DFT results

[PBEsol+U] Y2CuZnAs2O2 (space group P-4m2): volume = 16.2 Å³/atom
[rev-vdW-DF2] 3R-tungsten disulfide (space group R3m, #160), applied [1-100]–[11-20] shear of +1.5%: mean distance to the nearest neighbour = 2.411 Å, shortest distance from W to its first shell of neighbours = 2.411 Å, longest distance from W to its first shell of neighbours = 2.423 Å
[HSE06 hybrid DFT] Ni4Au (space group C2/m, #12) (remark: doubtful: the run may have ended in a false, metastable or unconverged electronic or spin state): lowest optical phonon at the zone centre (negative if imaginary) = -153.7 cm⁻¹
[HISS] Sn2Cd4SeTe5 (space group P3m1, #156): calculated band gap = 0.00 eV
[DFT-LDA] VW2NbSi4 (space group Pmm2, #25) (remark: doubtful: it includes the strain energy of another functional's geometry): energy of formation = -0.22 eV/atom
[HSE06 hybrid DFT] Sc3AgAl2 (space group P4/mmm, #123): shear modulus (Hill average) = 41.07 GPa, Young's modulus (Hill average) = 105.5 GPa, elastic constant C11 = 121.1 GPa, elastic constant C12 = 48.79 GPa, elastic constant C13 = 75.49 GPa, elastic constant C33 = 92.29 GPa
[r2SCAN meta-GGA] SrPbHf2S6 (space group Imm2, #44) (remark: doubtful): mean electron mass = 0.41 m_e
[GGA-PBEsol] BaPdSe2O6 (space group C2/c): volume = 16.9 Å³/atom
[DFT-LDA] MoCuAl4 (space group R-3m, #166): volume = 16.3 Å³/atom
[r2SCAN meta-GGA] In4N3As (space group P3m1, #156), -3.6% [0001] uniaxial strain: lowest optical phonon at the zone centre (negative if imaginary) = 33.20 cm⁻¹
[HSE06 hybrid DFT] Cr4Te5Se3 (space group R3): density of states within about 0.4 eV of the Fermi level = 0.388 states/eV per atom, spin polarisation near the Fermi level = 38.04 %, largest spin moment on one atom = 3.399 μB, energy of mixing from CrSe2 and CrTe2 in the Pa-3 structure = 32.44 meV/atom
[PET-OMAD-S (machine-learned potential)] layered hexagonal MgMoN2, biaxially strained by +4.5% in the (10-10) plane (remark: without LO-TO splitting): top optical phonon = 729 cm-1
[r²SCAN+SOC] Pt5Cd (space group C2/m) (remark: doubtful: it includes the strain energy of another functional's geometry): energy of formation = -0.13 eV/atom
[r²SCAN+D3(BJ)] Si2Sb2TeSe5 (space group P1, #1), external pressure of 3 GPa: calculated band gap = 0.59 eV
[SevenNet-l3i5 (machine-learned potential)] AuAlTe2 (space group I-42d): volume = 31.4 Å³/atom
[LDA (VWN)] MnGaSn (space group I4mm): net moment = 0.00 μB/atom
[PBEsol+DMFT] Co2TiSi2 (space group I4/mmm): calculated band gap = 0.00 eV
[MACE-MPA-0 (machine-learned potential)] La2Mn4Al3GaC2 (space group I4mm, #107): bulk modulus = 105 GPa
[optB88-vdW] MgZnGeS4 (space group I-4, #82), -2.4% [110] uniaxial strain: volume = 21.7 Å³/atom
[GGA-PBEsol] Ti7MnGe4 (space group C2/m, #12), biaxially strained by +0.8% in the (001) plane: density of states within about 0.4 eV of the Fermi level = 0.735 states/eV per atom, energy relative to the unstrained cell = 2.166 meV/atom, mean in-plane stress, positive in tension = 2.735 GPa
[PET-OMAD-S (machine-learned potential)] Ca3AlN3 (space group P4/mmm, #123), -1% [001] uniaxial strain: lowest optical phonon at the zone centre (negative if imaginary) = 154.3 cm⁻¹
[GGA-PBEsol] Ga2Ge2O7 (space group C2/m, #12): volume = 11.4 Å³/atom
[HSE06 hybrid DFT] Nb2VAl3 (space group C2/m, #12) (remark: doubtful: the cell and its end members may not have kept one structure): energy of mixing from VAl and NbAl in the Cmmm structure = 2.548 meV/atom
[GW (G0W0 from r²SCAN)] ZnSiN2 (zinc silicon nitride) (space group R3m, #160), external pressure of 6 GPa: calculated smallest direct gap = 2.397 eV